[GGA-PBEsol] orthorhombic MnAu2Sn6 (Immm), (001)-oriented surface, film 21.4 angstroms in thickness: net magnetization = 0.27 Bohr magnetons per atom
[TM] triclinic Zn2MnNbO6 (P1): net magnetization = 0.40 Bohr magnetons per atom
[mBEEF] monoclinic Nb3ReSe8 (Cm): net magnetization = 0.00 Bohr magnetons per atom
[r²SCAN] hexagonal BaMn3As3 (P6_3/m), (0001)-oriented surface, film 4.1 angstroms in thickness: net magnetization = 1.86 Bohr magnetons per atom
[GGA-PBEsol] tetragonal Mg3VRh4 (P4/mmm), (110)-oriented surface, film 6.5 angstroms in thickness (remark: doubtful): net magnetization = 0.00 Bohr magnetons per atom
[OFR2] Fe2Pd8Ag, (100) film, about 13 Å thick (on the ordered crystal's own axes): net magnetization = 0.82 Bohr magnetons per atom
[GGA-PBEsol] Ba3Ca, (110) film, about 14 Å thick, with Eu for the outermost Ba: net magnetization = 2.80 Bohr magnetons per atom
[r2SCAN+rVV10] trigonal BaCo2F6 (P-31m), (11-20)-oriented surface, film 5.3 angstroms in thickness: net magnetization = 0.67 Bohr magnetons per atom
[r²SCAN] orthorhombic CoCrP2 (Pmc2_1): net magnetization = 0.29 Bohr magnetons per atom
[BEEF-vdW] orthorhombic WRh2Co (Ama2), (010)-oriented surface, film 9.2 angstroms in thickness (remark: doubtful): net magnetization = 0.19 Bohr magnetons per atom
[r²SCAN] monoclinic Cs4RhO4 (C2/m), (010)-oriented surface, film 13.2 angstroms in thickness: net magnetization = 0.33 Bohr magnetons per atom
[r²SCAN] Sr2Ir, film with its surfaces parallel to the (110) planes, ~8 Å thick, outermost Ir replaced by Co (remark: doubtful: the cell isn't fully relaxed): net magnetization = 0.39 Bohr magnetons per atom
[HSEsol] RaCrS2, film with its surfaces parallel to the (001) planes, about 9 Å thick, orientation given in the ordered crystal's axes, with oxygen in place of the outermost sulfur: net magnetization = 1.00 Bohr magnetons per atom
[HSE12s] MnPtFe10 (P1) (remark: doubtful: this method may have relaxed the cell to another structure than the given one): net magnetization = 3.09 Bohr magnetons per atom
[GGA-PBEsol] TiCo6Si6 (P6/mmm), (10-11) surface, 3.6 Å film: net magnetization = 0.14 Bohr magnetons per atom
[r²SCAN] FeCoAl2 (Fm-3m), (110) surface, 6.0 Å film: net magnetization = 0.73 Bohr magnetons per atom
[GGA-PBEsol] IrNiO4, film with its surfaces parallel to the (010) planes, approximately 12 Å in thickness, {110}-oriented in the parent tetragonal frame, carbon in place of the outermost oxygen: net magnetization = 0.07 Bohr magnetons per atom
[HSE] hexagonal CsVI3 (P6_3/mmc), (10-10)-oriented surface, film 6.9 angstroms in thickness (remark: not the ground state): net magnetization = 0.60 Bohr magnetons per atom
[rVV10] trigonal U4ReOsAl6 (P-3m1), (10-10)-oriented surface, film 9.0 angstroms in thickness (remark: doubtful: the cells may differ in a second way, such as a distortion that only some of them made, so their differences needn't come from the stated change): net magnetization = 0.23 Bohr magnetons per atom
[r2SCAN+rVV10] cubic Fe3As (Pm-3m): net magnetization = 2.14 Bohr magnetons per atom
[r²SCAN] cubic Mn8FeNi3As4 (P-43m): net magnetization = 1.13 Bohr magnetons per atom
[optPBE-vdW] HfTiCu, film with its surfaces parallel to the (110) planes, ~11 Å thick, outermost Cu replaced by Au: net magnetization = 0.21 Bohr magnetons per atom
[BEEF-vdW] orthorhombic Zr6FeCo5 (Cmmm), (010)-oriented surface, film 20.0 angstroms in thickness: net magnetization = 0.28 Bohr magnetons per atom
[r²SCAN] orthorhombic MnRh6Al5 (Cmmm), (010)-oriented surface, film 12.6 angstroms in thickness: net magnetization = 0.40 Bohr magnetons per atom
[HSE] ErRu2Si2 (I4/mmm): net magnetization = 0.61 Bohr magnetons per atom
[LDA] Heusler NbCo2Al (Fm-3m), (110)-oriented surface, film 8.3 angstroms in thickness: net magnetization = 0.00 Bohr magnetons per atom
[r2SCAN+rVV10] hexagonal CsCoF3 (P6_3/mmc): net magnetization = 0.60 Bohr magnetons per atom
[BEEF-vdW] triclinic Ru2Co3Ni5Ag6 (P1): net magnetization = 0.52 Bohr magnetons per atom
[GGA-PBEsol] rhombohedral CsEuS2 (R-3m): net magnetization = 1.50 Bohr magnetons per atom
[r²SCAN] Co3Si (Cmcm): net magnetization = 0.85 Bohr magnetons per atom
[GGA-PBEsol] rhombohedral CoPt3 (R-3m), (11-20)-oriented surface, film 13.6 angstroms in thickness: net magnetization = 0.70 Bohr magnetons per atom
[GGA-PBEsol] orthorhombic Pd3MnPtNi7 (Pmm2): net magnetization = 0.77 Bohr magnetons per atom